First-principles data

Calculations on orthorhombic tridymite (SiO$_{2}$) [C222$_{1}$, orthorhombic] (-1.5% uniaxial strain parallel to [010]) with PET-OMAD-S (machine-learned potential) yield a strain energy of 0.633 meV atom⁻¹ and a stress along the uniaxial loading direction (positive for tension) of -0.897 GPa.

With PBE, we obtain for MgZn$_{2}$O$_{3}$ [P-3m1, trigonal] (+4.5% biaxial strain parallel to (0001)) a strain energy of 37.35 meV atom⁻¹ and an average in-plane stress (tensile positive) of 12.39 GPa.

Calculations on CdHgSe2 [P-4m2] (-3% biaxial strain in the (001) plane) with PBE yield a strain energy of 7.177 meV atom⁻¹ and an average in-plane stress (tensile positive) of -1.245 GPa.

With MACE-MPA-0 (machine-learned potential), we obtain for B$_{6}$N$_{3}$AsP$_{2}$ [Cm, monoclinic] (+1% biaxial strain parallel to (001)) a strain energy of 2.402 meV atom⁻¹ and an average in-plane stress (tensile positive) of 4.160 GPa.

Calculations on La4Y2O9 [R3] (+1% biaxial strain in the (0001) plane, other dimensions held) with MACE-MPA-0 (machine-learned potential) yield a strain energy of 3.001 meV atom⁻¹ and an average in-plane stress (tensile positive) of 2.990 GPa.

Calculations on SnSi9 [R3m] (+0.75% shear strain between [11-20] and [0001]) with GFN1-xTB (tight binding) yield a strain energy of 0.136 meV atom⁻¹ and a τ of 0.253 GPa.

Calculations on SnO2 [P63mc] (+4.5% biaxial strain in the (0001) plane) with PBE+D3(BJ) yield a strain energy of 49.84 meV atom⁻¹ and an average in-plane stress (tensile positive) of 12.64 GPa.

Calculations on SnSi$_{4}$Ge$_{5}$ [Imm2, orthorhombic] (+2% biaxial (001) strain at constant perpendicular cell length) with PET-OMAD-S (machine-learned potential) yield a strain energy of 8.435 meV atom⁻¹ and an average in-plane stress (tensile positive) of 2.886 GPa.

Calculations on rutile TiO2 [P42/mnm] (+1.5% biaxial strain in the (001) plane) with LDA yield a strain energy of 5.306 meV atom⁻¹ and an average in-plane stress (tensile positive) of 5.758 GPa.

Calculations on Cs2AgBiCl6 double perovskite [Fm-3m] (-1.2% biaxial strain in the (111) plane) with CHGNet 0.3.0 (machine-learned potential) yield a strain energy of 0.459 meV atom⁻¹ and an average in-plane stress (tensile positive) of -0.201 GPa.

Calculations on an atomically thin sheet of IrO$_{2}$ (+2% equibiaxial in-plane strain) with r2SCAN (remark: doubtful) yield a strain energy of 14.74 meV atom⁻¹.

Calculations on ZnN2O6 [Pa-3] (-1.5% uniaxial strain along [111]) with PBEsol yield a strain energy of 0.626 meV atom⁻¹ and a stress along the uniaxial loading direction (positive for tension) of -0.830 GPa.

With PBE, we obtain for BaSrZr2O6 [Pmm2] (+0.75% biaxial strain in the (001) plane) a strain energy of 1.594 meV atom⁻¹ and an average in-plane stress (tensile positive) of 2.279 GPa.

With MACE-MPA-0+D3(BJ) (machine-learned potential), we obtain for Al$_{4}$SbP$_{3}$ [P-43m, cubic] (-1% uniaxial strain parallel to [001]) a strain energy of 0.448 meV atom⁻¹ and a stress along the uniaxial loading direction (positive for tension) of -0.639 GPa.

With PET-OMAD-S (machine-learned potential), we obtain for Pt2NiCu9 [P4/mmm] (+2.4% shear strain between [001] and [100]) a strain energy of 1.947 meV atom⁻¹ and a τ of 2.176 GPa.

With r2SCAN, we obtain for ZrTiSn$_{2}$ [Pmn2$_{1}$, orthorhombic] (-2.25% biaxial strain parallel to (010)) a strain energy of 8.231 meV atom⁻¹ and an average in-plane stress (tensile positive) of -2.669 GPa.

With r2SCAN, we obtain for InGaSeTe [Ima2, orthorhombic] (+1.5% biaxial (001) strain at constant perpendicular cell length) a strain energy of 2.437 meV atom⁻¹ and an average in-plane stress (tensile positive) of 0.955 GPa.

With PET-OMat-S+D3(BJ) (machine-learned potential), we obtain for Sc$_{3}$InN$_{4}$ [P-43m, cubic] (-1% biaxial strain parallel to (111)) a strain energy of 2.177 meV atom⁻¹ and an average in-plane stress (tensile positive) of -2.411 GPa.

With r2SCAN, we obtain for Si2GeSn [P-4m2] (+1% biaxial strain in the (110) plane, other dimensions held) a strain energy of 2.355 meV atom⁻¹ and an average in-plane stress (tensile positive) of 1.625 GPa.

Calculations on Fe$_{4}$GeSi$_{3}$ [R3, rhombohedral] (+2% biaxial strain parallel to (0001)) with MACE-MPA-0 (machine-learned potential) yield a strain energy of 9.898 meV atom⁻¹ and an average in-plane stress (tensile positive) of 6.723 GPa.

Calculations on TiSiO4 [Cmmm] (-1.5% biaxial strain in the (001) plane) with rigid-ion Morse (force field) yield a strain energy of 6.181 meV atom⁻¹ and an average in-plane stress (tensile positive) of -7.262 GPa.

Calculations on Al2NP [R3m] (-0.75% uniaxial strain along [0001]) with PBE yield a strain energy of 0.688 meV atom⁻¹ and a stress along the uniaxial loading direction (positive for tension) of -1.866 GPa.

With PET-OMAD-S (machine-learned potential), we obtain for MgGaAlO4 [Imma] (-0.8% uniaxial strain along [100]) a strain energy of 0.468 meV atom⁻¹ and a stress along the uniaxial loading direction (positive for tension) of -1.900 GPa.

Calculations on In$_{4}$GaSb$_{5}$ [Cm, monoclinic] (-2.4% biaxial strain parallel to (001)) with SevenNet-l3i5 (machine-learned potential) yield a strain energy of 6.473 meV atom⁻¹ and an average in-plane stress (tensile positive) of -1.234 GPa.

Calculations on Ti3W2Al11 [P4mm] (-0.8% uniaxial strain along [110]) with PET-OMat-S (machine-learned potential) yield a strain energy of 0.723 meV atom⁻¹ and a stress along the uniaxial loading direction (positive for tension) of -1.876 GPa.

With PET-OMat-S (machine-learned potential), we obtain for B1 SiC (+3% biaxial (001) strain at constant perpendicular cell length) a strain energy of 25.36 meV atom⁻¹ and an average in-plane stress (tensile positive) of 13.66 GPa.

With CHGNet 0.3.0 (machine-learned potential), we obtain for Si$_{2}$CGe [Cm, monoclinic] (+2% biaxial (010) strain at constant perpendicular cell length) (remark: doubtful: it relaxed to a cell whose proportions differ from the given one's by over 8%) a strain energy of 11.27 meV atom⁻¹ and an average in-plane stress (tensile positive) of 5.594 GPa.

Calculations on Sn$_{5}$Si$_{3}$ [P3m1, trigonal] (-1.5% biaxial strain parallel to (0001)) with MACE-MPA-0 (machine-learned potential) yield a strain energy of 3.703 meV atom⁻¹ and an average in-plane stress (tensile positive) of -1.353 GPa.

With PET-MAD-S 1.6 (machine-learned potential), we obtain for MoWO$_{6}$ [P4mm, tetragonal] (+0.75% biaxial strain parallel to (001)) a strain energy of 1.803 meV atom⁻¹ and an average in-plane stress (tensile positive) of 2.739 GPa.

With PBE+D3(BJ), we obtain for HfPtS$_{2}$Se$_{2}$ [P3m1, trigonal] (+1% uniaxial strain parallel to [1-100]) a strain energy of 0.839 meV atom⁻¹ and a stress along the uniaxial loading direction (positive for tension) of 1.279 GPa.

With PET-MAD-S 1.6 (machine-learned potential), we obtain for IrPtSi$_{2}$ [P2$_{1}$/m, monoclinic] (+1.5% biaxial (010) strain at constant perpendicular cell length) a strain energy of 8.861 meV atom⁻¹ and an average in-plane stress (tensile positive) of 6.286 GPa.

Calculations on In2GaAlN4 [Pc] (-0.8% biaxial strain in the (001) plane) with PBE yield a strain energy of 1.792 meV atom⁻¹ and an average in-plane stress (tensile positive) of -2.691 GPa.